Simulation summary

* ZnRu$_3$ (P$\bar{6}$m2), +1% biaxial strain in the (10-10) plane: r²SCAN (remark: without LO-TO splitting) top optical phonon 267 cm-1
* Al$_2$RhCu (P4/mmm): HISS density of states within about 0.4 eV of the Fermi level 0.272 states/eV per atom, highest zone-centre vibration of the computed cell 332.8 cm⁻¹
* NiAs-type NbS, started as NiAs type: LDA density of states within about 0.2 eV of the Fermi level 0.640 states/eV per atom, mean Fermi velocity 5.267 10⁵ m/s
* HfSeH$_2$ (R$\bar{3}$m), -3% biaxial strain in the (0001) plane: MACE-MPA-0+D3(BJ) (machine-learned potential) (remark: without LO-TO splitting) top optical phonon 1459 cm-1